Compound & Symmetry & Case & Functional & Remark & Result \\
\hline
Cd2AsI & P3m1, No. 156 & - & r²SCAN+rVV10 with independent particles and HSE06's gap & - & spread of the onset of absorption between polarisations 1.60 eV; electronic permittivity by independent particles 7.98; limiting solar efficiency of a film 500 nm thick 14.8 %; absorption coefficient at 589 nm 9.50 per μm \\
Na3AlNb2O6 & R-3m, No. 166 & - & r2SCAN meta-GGA & - & density 5.02 g/cm³; energy above competing phases 15 meV/atom; cohesive energy 5.63 eV/atom \\
Ga4SiS4 & I-4, No. 82 & (1 0 0) slab & r2SCAN meta-GGA & - & surface energy 0.68 J/m2 \\
Nb6PtPb & F4_132, No. 210 & - & r2SCAN meta-GGA & - & formation energy -0.18 eV/atom \\
La4Al2O9 & P21/c & (011) surface & r2SCAN meta-GGA & - & surface energy 1.12 J/m2 \\
ScHfPS2 & P3m1 & (0001) surface & r2SCAN meta-GGA & may be polar & surface energy 0.05 J/m2 \\
manganese germanium nitride & I-42d, No. 122 & - & r2SCAN meta-GGA & - & magnetic moment 0.00 μB/atom \\
RuIr2ZnGa2Ge2 & Pnna & (102) surface & r2SCAN meta-GGA & - & work function 4.65 eV \\